1. 4H-carborundum, substitutional Zn impurity at the Si site, lowest-energy structure taken separately for each charge: HSE06 (remark: the spin is unsure; not checked against measurements) lowest eigenvalue of the elastic dipole tensor in charge state 0 (positive for lattice expansion) 4.6 eV, median of the three elastic dipole tensor eigenvalues for the defect with charge 0 (positive when the crystal tends to expand) 4.6 eV, largest principal value of the elastic dipole tensor in charge state 0 (positive for lattice expansion) 13.0 eV
2. monoclinic hafnium dioxide, substitutional Sc impurity at the Hf site, lowest-energy structure taken separately for each charge: r²SCAN (remark: not checked against measurements) algebraically smallest eigenvalue of Pij, the elastic dipole tensor, in the -1 charge state with EF at the valence-band edge (positive if the crystal expands) -1.0 eV, middle principal elastic dipole moment at charge -1, Fermi level at VBM (sign convention: positive expands the crystal) -0.5 eV, maximum eigenvalue of the elastic dipole tensor Pij for q = -1 and EF = E_VBM (positive = expansive) 3.8 eV
3. β-gallia (C2/m), substitutional Pt impurity at the Ga site, lowest-energy structure taken separately for each charge: r²SCAN (remark: the supercell may bias an open shell's anisotropy; not checked against measurements) lowest eigenvalue of the elastic dipole tensor in charge state 0 (positive for lattice expansion) 4.7 eV, median of the three elastic dipole tensor eigenvalues for the defect with charge 0 (positive when the crystal tends to expand) 5.8 eV, largest principal value of the elastic dipole tensor in charge state 0 (positive for lattice expansion) 12.0 eV
4. diamond cubic Si (Fd-3m), Ge on Si's site next to N on Si's site, in its lowest form at each charge: HSE06 algebraically smallest eigenvalue of Pij, the elastic dipole tensor, in the +1 charge state with EF at the valence-band edge (positive if the crystal expands) -14.5 eV, middle principal elastic dipole moment at charge +1, Fermi level at VBM (sign convention: positive expands the crystal) -14.5 eV, maximum eigenvalue of the elastic dipole tensor Pij for q = +1 and EF = E_VBM (positive = expansive) -12.1 eV
5. m-zirconium oxide, O vacancy paired with a H interstitial, lowest-energy structure taken separately for each charge: HSE06 (remark: the supercell may bias an open shell's anisotropy; not checked against measurements) algebraically smallest eigenvalue of Pij, the elastic dipole tensor, in the -2 charge state with EF at the valence-band edge (positive if the crystal expands) -6.6 eV, middle principal elastic dipole moment at charge -2, Fermi level at VBM (sign convention: positive expands the crystal) 2.4 eV, maximum eigenvalue of the elastic dipole tensor Pij for q = -2 and EF = E_VBM (positive = expansive) 10.6 eV
6. indium(III) phosphide (InP), substitutional Ge impurity at the In site paired with the In vacancy, at the lowest point of the migration energy curve: HSE06 (remark: the same calculation in r2SCAN missed its lab check) algebraically smallest eigenvalue of Pij, the elastic dipole tensor, in the -2 charge state with EF at the valence-band edge (positive if the crystal expands) -14.8 eV, middle principal elastic dipole moment at charge -2, Fermi level at VBM (sign convention: positive expands the crystal) -14.3 eV, maximum eigenvalue of the elastic dipole tensor Pij for q = -2 and EF = E_VBM (positive = expansive) -12.1 eV
7. bixbyite In2O3 (Ia-3), Al on In's site next to N on O's site, in its lowest form at each charge: HSE06 (remark: the supercell may bias an open shell's anisotropy; not checked against measurements) lowest eigenvalue of the elastic dipole tensor in charge state 0 (positive for lattice expansion) -11.6 eV, median of the three elastic dipole tensor eigenvalues for the defect with charge 0 (positive when the crystal tends to expand) -9.8 eV, largest principal value of the elastic dipole tensor in charge state 0 (positive for lattice expansion) -8.6 eV
8. α-quartz silicon dioxide, substitutional As impurity at the Si site paired with a substitutional B impurity at the Si site, lowest-energy structure taken separately for each charge: HSE06 (remark: the supercell may bias an open shell's anisotropy; not checked against measurements) algebraically smallest eigenvalue of Pij, the elastic dipole tensor, in the +1 charge state with EF at the valence-band edge (positive if the crystal expands) -6.6 eV, middle principal elastic dipole moment at charge +1, Fermi level at VBM (sign convention: positive expands the crystal) -4.3 eV, maximum eigenvalue of the elastic dipole tensor Pij for q = +1 and EF = E_VBM (positive = expansive) -3.6 eV
9. indium gallium zinc oxide (InGaZnO4) (P2/m), substitutional Li impurity at the Zn site paired with a substitutional N impurity at the O site, ordered-cation model, ground-state structure for each q: r²SCAN (remark: the pair may not be bound; not checked against measurements) algebraically smallest eigenvalue of Pij, the elastic dipole tensor, in the -2 charge state with EF at the valence-band edge (positive if the crystal expands) -8.1 eV, middle principal elastic dipole moment at charge -2, Fermi level at VBM (sign convention: positive expands the crystal) -0.5 eV, maximum eigenvalue of the elastic dipole tensor Pij for q = -2 and EF = E_VBM (positive = expansive) 2.9 eV
10. wurtzite AlN (P63mc), Pd on Al's site, in its lowest form at each charge: r²SCAN (remark: not checked against measurements) algebraically smallest eigenvalue of Pij, the elastic dipole tensor, in the +1 charge state with EF at the valence-band edge (positive if the crystal expands) 7.3 eV, middle principal elastic dipole moment at charge +1, Fermi level at VBM (sign convention: positive expands the crystal) 7.3 eV, maximum eigenvalue of the elastic dipole tensor Pij for q = +1 and EF = E_VBM (positive = expansive) 7.7 eV
11. gallium(III) nitride (GaN), substitutional Pb impurity at the Ga site, lowest-energy structure taken separately for each charge: DD-r2SCAN (remark: not checked against measurements) algebraically smallest eigenvalue of Pij, the elastic dipole tensor, in the -1 charge state with EF at the valence-band edge (positive if the crystal expands) 19.0 eV, middle principal elastic dipole moment at charge -1, Fermi level at VBM (sign convention: positive expands the crystal) 19.0 eV, maximum eigenvalue of the elastic dipole tensor Pij for q = -1 and EF = E_VBM (positive = expansive) 24.3 eV
12. β-trisilicon tetranitride, substitutional P impurity at the Si site paired with a substitutional P impurity at the Si site, lowest-energy structure taken separately for each charge: r²SCAN (remark: not checked against measurements) algebraically smallest eigenvalue of Pij, the elastic dipole tensor, in the -2 charge state with EF at the valence-band edge (positive if the crystal expands) 2.6 eV, middle principal elastic dipole moment at charge -2, Fermi level at VBM (sign convention: positive expands the crystal) 7.1 eV, maximum eigenvalue of the elastic dipole tensor Pij for q = -2 and EF = E_VBM (positive = expansive) 10.4 eV